PBEsol on rescaled r2SCAN geometries predicts that vacancy-trapped phosphorus in aluminium (No. 225) (P next to 12 Al) (remark: not checked against measurements) has a binding energy of interstitial P to the vacancy (positive if they attract, without zero-point energy) of 2.50 eV and a binding energy of interstitial P to the vacancy (positive if they attract, with zero-point energy from r2SCAN) of 2.54 eV.

RPBE on rescaled r2SCAN geometries gives P bound to the V vacancy in vanadium disilicide (No. 180) (P next to 8 Si and 4 V, one Si atom moved from its own site to a site of V) (remark: not checked against measurements) a binding energy of interstitial P to the vacancy (positive if they attract, without zero-point energy) of 2.90 eV and a binding energy of interstitial P to the vacancy (positive if they attract, with zero-point energy from r2SCAN) of 2.92 eV.